Computed values

Crystal & Space group & Method & Remark & Mixing enthalpy with respect to Cmmm Pt4NiAl5 and Cmmm Pt4NiCo5 [meV atom⁻¹] \\
\hline
Pt4NiAl2Co3 & Amm2, orthorhombic & HSE06 & doubtful: the cell and its end members may not have kept one structure & -79.63 \\